Simulation summary

Within r2SCAN, LuSc3Al8 (R3m) is found to have a mean energy for a set of vacant lattice sites of 1.77 eV.
YAlSi (I41md) was studied in r2SCAN, where its mean energy for a set of vacant lattice sites equals 0.91 eV.
ScNiSi2 (Cmcm) was studied in r2SCAN, where its mean energy for a set of vacant lattice sites equals 1.65 eV.
Within r2SCAN, V2Tc2CoSi (P-3m1) is found to have a mean energy for a set of vacant lattice sites of 2.47 eV.
Zr2MoRe2Os (Cmcm) was studied in r2SCAN, where its mean energy for a set of vacant lattice sites equals 2.96 eV.
Within PBEsol, LaNi2Ir3 (P6/mmm) is found to have a mean energy for a set of vacant lattice sites of 2.28 eV.
Y6PtCu23Zn6 (P3m1) was studied in PBEsol, where its mean energy for a set of vacant lattice sites equals 1.18 eV.
Within PBEsol, Y2GaSn (P21/m) is found to have a mean energy for a set of vacant lattice sites of 2.21 eV.
NbGe2 (Cccm) was studied in r2SCAN, where its mean energy for a set of vacant lattice sites equals 1.58 eV.
Within r2SCAN, Zr4Mn3Fe3Ni2 (R-3m) is found to have a mean energy for a set of vacant lattice sites of 2.26 eV.
Within r2SCAN, B2 ScCu (Pm-3m) is found to have a mean energy for a set of vacant lattice sites of 1.55 eV.
Within r2SCAN, NbBe3 (P63/mmc) is found to have a mean energy for a set of vacant lattice sites of 2.06 eV.
Within r2SCAN, Zr8Rh4Cu4InSn7 (P2) is found to have a mean energy for a set of vacant lattice sites of 2.58 eV.
La3Ge5 (Cmcm) was studied in r2SCAN, where its mean energy for a set of vacant lattice sites equals 0.52 eV.
Nb6PdAu (Pm-3) was studied in r2SCAN, where its mean energy for a set of vacant lattice sites equals 2.23 eV.
Within r2SCAN, LaCoSi3 (I4mm) is found to have a mean energy for a set of vacant lattice sites of 1.59 eV.
Pa3Ge (Pm-3m) was studied in r2SCAN, where its mean energy for a set of vacant lattice sites equals 1.88 eV.
ReGe2 (C2/m) was studied in r2SCAN, where its mean energy for a set of vacant lattice sites equals 2.51 eV.
Within r2SCAN, MoIr2 (Pnma) is found to have a mean energy for a set of vacant lattice sites of 2.80 eV.
Within r2SCAN, Ba7Pt5 (C2/m) is found to have a mean energy for a set of vacant lattice sites of 1.09 eV.
Within r2SCAN, Zr3Ni (Cmcm) is found to have a mean energy for a set of vacant lattice sites of 1.88 eV.
Fe3Co4Al (Im-3m) was studied in r2SCAN, where its mean energy for a set of vacant lattice sites equals 2.03 eV.
Fe4Co3Pt (R-3m) was studied in r2SCAN, where its mean energy for a set of vacant lattice sites equals 1.03 eV.
L12 ZrRh3 (Pm-3m) was studied in r2SCAN, where its mean energy for a set of vacant lattice sites equals 2.41 eV.
Within r2SCAN, Ti2Ni7 (P-31m) is found to have a mean energy for a set of vacant lattice sites of 1.44 eV.
Within r2SCAN, FeGe2 (I4/mcm) is found to have a mean energy for a set of vacant lattice sites of 1.29 eV.
Ca8GaGe3 (Pm-3m) was studied in PBEsol, where its mean energy for a set of vacant lattice sites equals 1.40 eV.
Within PBEsol, Dy5Lu3Ir2In2 (F-43m) is found to have a mean energy for a set of vacant lattice sites of 2.05 eV.
Sc6AgPb (P-6m2) was studied in r2SCAN, where its mean energy for a set of vacant lattice sites equals 1.28 eV.
Ca5Sb3 (P63/mcm) was studied in r2SCAN, where its mean energy for a set of vacant lattice sites equals 1.12 eV.
Within r2SCAN, HfPt5Be (P4/mmm) is found to have a mean energy for a set of vacant lattice sites of 1.52 eV.
TaNiAl (Cmcm) was studied in r2SCAN, where its mean energy for a set of vacant lattice sites equals 2.65 eV.